Simulation summary

hybrid DFT (HSE06) run on Ti₃Ta₃C₄Si₂ [P3̄m1], neutral vacancy on the silicon sublattice, 48-atom supercell, elemental reference states (remark: doubtful: it includes the strain energy of another functional's geometry) finished: energy of formation = 1.94 eV
DFT-PBEsol run on Mg6IrBi2 [P31m], neutral Bi-on-Mg antisite (9-fold site), 27-atom cell, from the pure elements finished: energy of formation = 0.50 eV
DFT-PBEsol run on SrPtO3 [Cmcm], neutral H interstitial, 30-atom cell, from the pure elements finished: energy of formation = 0.51 eV
BLYP run on SrMg2Sn4 [P-1], neutral Sr vacancy, 28-atom cell, from the pure elements (remark: doubtful: it includes the strain energy of another functional's geometry) finished: energy of formation = 1.62 eV
r2SCAN+D3(BJ)-ATM run on CdZnSnSe₄ [I4̄], neutral interstitial oxygen atom, 35-atom supercell, elemental reference states finished: energy of formation = -0.22 eV
DFT (r2SCAN) run on MgCd₆Se₆Te [R3m], neutral tellurium self-interstitial, 42-atom supercell, elemental reference states finished: energy of formation = 1.95 eV
AM05 run on CsMgBr₃ [P6₃/mmc], neutral vacancy on the magnesium sublattice, 30-atom supercell, elemental reference states (remark: doubtful: it includes the strain energy of another functional's geometry) finished: energy of formation = 6.47 eV
DFT (r2SCAN) run on Ag₆TeO₈ [R3̄], neutral silver self-interstitial, 30-atom supercell, elemental reference states finished: energy of formation = 1.00 eV
r2SCAN+D3(BJ) run on Zn₃S₂Te [Imm2], neutral vacancy on the tellurium sublattice, 30-atom supercell, elemental reference states finished: energy of formation = 2.84 eV
DFT-PBEsol run on Be₂Cd₂Zn₃S₇ [Cm], neutral vacancy on the sulfur sublattice (next to 1 Be, 1 Cd and 2 Zn), 42-atom supercell, elemental reference states finished: energy of formation = 3.34 eV
PET-MAD-S 1.6 (machine-learned potential) run on Sr₅InGe₂ [Fmmm], neutral vacancy on the strontium sublattice (14-fold site), 32-atom supercell, elemental reference states finished: energy of formation = 1.56 eV
hybrid DFT (HSE06) run on PdSnS [Pca2₁], neutral tin self-interstitial, 24-atom supercell, elemental reference states (remark: doubtful: it includes the strain energy of another functional's geometry) finished: energy of formation = 4.02 eV